1. orthorhombic Sr3BSbN2 (Pnma, #62), (121)-oriented surface: r2SCAN+rVV10 surface energy 0.7 J/m2